Q: What does PBE0-D3(BJ) give for gaseous CH3CH(CH3)NCHCHO?
A: The minimum C–H bond length is 1.090 Å, the upper end of the C-H bond length range is 1.11 Å, the minimum C-C distance is 1.480 Å, the longest C–C bond distance is 1.52 Å, the minimum C–N bond length is 1.260 Å and the upper end of the C-N bond length range is 1.45 Å.

Q: What does ωB97X-D3(BJ) give for gaseous tfac⁺ (singlet, rearranged, cation of: the neutral radical of the trifluoroacetylacetonato ligand)?
A: The smallest C–H separation is 1.097 Å, the shortest C-C distance is 1.443 Å, the smallest C–O separation is 1.192 Å and the smallest C–F separation is 1.313 Å.